| Crystal | Case | Theory | Strain-induced change in total energy [meV atom⁻¹] | Shear component of the stress tensor [GPa] |
|---|---|---|---|---|
| enargite-type copper thiophosphate | [100]–[001] shear strain: +6.75% | PET-MAD-S 1.6+D3(BJ) (machine-learned potential) | 7.478 | 2.093 |